Simulation summary

r²SCAN gives B₄C₃Ti₅ (space group P3̄m1) a r2SCAN electron-phonon resistivity at 300 K in the lowest-resistivity direction of 7.73 micro-ohm cm, a ρ_max/ρ_min over crystal directions in r2SCAN of 1.08, a r2SCAN electron-phonon resistivity at 77 K in the Ziman approximation of 0.22 micro-ohm cm, a temperature coefficient of the phonon-limited resistivity at 300 K in r2SCAN of 0.560 % per K, a r2SCAN Drude scattering time τ at 300 K of 44.0 fs and a r2SCAN plasma frequency of 3.70 eV.
r²SCAN predicts that SiTaTc (space group P6̄2m) has a r2SCAN electron-phonon resistivity at 300 K in the lowest-resistivity direction of 78.45 micro-ohm cm, a ρ_max/ρ_min over crystal directions in r2SCAN of 2.60, a r2SCAN electron-phonon resistivity at 77 K in the Ziman approximation of 19.76 micro-ohm cm, a temperature coefficient of the phonon-limited resistivity at 300 K in r2SCAN of 0.368 % per K, a r2SCAN Drude scattering time τ at 300 K of 4.6 fs and a r2SCAN plasma frequency of 2.84 eV.
r²SCAN gives YZrNbB6 (space group R3m) a r2SCAN electron-phonon resistivity at 300 K in the lowest-resistivity direction of 9.33 micro-ohm cm, a ρ_max/ρ_min over crystal directions in r2SCAN of 1.03, a r2SCAN electron-phonon resistivity at 77 K in the Ziman approximation of 0.60 micro-ohm cm, a temperature coefficient of the phonon-limited resistivity at 300 K in r2SCAN of 0.485 % per K, a r2SCAN Drude scattering time τ at 300 K of 43.1 fs and a r2SCAN plasma frequency of 3.47 eV.
r²SCAN predicts that B₂C₂Nd (space group P4/mbm) has a r2SCAN electron-phonon resistivity at 300 K in the lowest-resistivity direction of 15.24 micro-ohm cm, a ρ_max/ρ_min over crystal directions in r2SCAN of 1.18, a r2SCAN electron-phonon resistivity at 77 K in the Ziman approximation of 1.41 micro-ohm cm, a phonon-limited TCR at 300 K of 0.475 % per K, a r2SCAN Drude scattering time τ at 300 K of 11.5 fs and a r2SCAN plasma frequency of 5.14 eV.
r²SCAN gives PtSi2 (space group Fm-3m) a r2SCAN electron-phonon resistivity at 300 K in the lowest-resistivity direction of 21.16 micro-ohm cm, a ρ_max/ρ_min over crystal directions in r2SCAN of 1.00, a r2SCAN electron-phonon resistivity at 77 K in the Ziman approximation of 3.62 micro-ohm cm, a temperature coefficient of the phonon-limited resistivity at 300 K in r2SCAN of 0.371 % per K, a r2SCAN Drude scattering time τ at 300 K of 9.0 fs and a r2SCAN plasma frequency of 5.08 eV.
r²SCAN gives SbSn₂ (space group P3̄m1) a r2SCAN electron-phonon resistivity at 300 K in the lowest-resistivity direction of 12.72 micro-ohm cm, a ρ_max/ρ_min over crystal directions in r2SCAN of 1.20, a r2SCAN electron-phonon resistivity at 77 K in the Ziman approximation of 3.03 micro-ohm cm, a temperature coefficient of the phonon-limited resistivity at 300 K in r2SCAN of 0.343 % per K, a r2SCAN Drude scattering time τ at 300 K of 4.5 fs and a r2SCAN plasma frequency of 8.75 eV.
r²SCAN predicts that Au₂CdPd₃ (space group P3̄m1) has a r2SCAN electron-phonon resistivity at 300 K in the lowest-resistivity direction of 3.67 micro-ohm cm.
r²SCAN gives GaIn₆O₁₂Sn (space group R3̄) a r2SCAN electron-phonon resistivity at 300 K in the lowest-resistivity direction of 13.43 micro-ohm cm, a ρ_max/ρ_min over crystal directions in r2SCAN of 1.02, a ρph(77 K) from Ziman's resistivity formula of 0.45 micro-ohm cm, a temperature coefficient of the phonon-limited resistivity at 300 K in r2SCAN of 0.533 % per K, a r2SCAN Drude scattering time τ at 300 K of 42.2 fs and a r2SCAN plasma frequency of 2.93 eV.
r²SCAN gives C₄N₃Ti₈ (space group C2/m) a r2SCAN electron-phonon resistivity at 300 K in the lowest-resistivity direction of 22.77 micro-ohm cm.
r²SCAN gives Be₂C₄Hf₃ (space group R3̄m) a r2SCAN electron-phonon resistivity at 300 K in the lowest-resistivity direction of 12.59 micro-ohm cm.
r²SCAN gives K3Ag2 (space group C2/c) a r2SCAN electron-phonon resistivity at 300 K in the lowest-resistivity direction of 30.88 micro-ohm cm.
r²SCAN gives RuRh3Be16Al4 (space group P3m1) a r2SCAN electron-phonon resistivity at 300 K in the lowest-resistivity direction of 15.80 micro-ohm cm, a ρ_max/ρ_min over crystal directions in r2SCAN of 2.18, a r2SCAN electron-phonon resistivity at 77 K in the Ziman approximation of 0.89 micro-ohm cm, a phonon-limited TCR at 300 K of 0.543 % per K, a r2SCAN Drude scattering time τ at 300 K of 38.3 fs and a r2SCAN plasma frequency of 2.57 eV.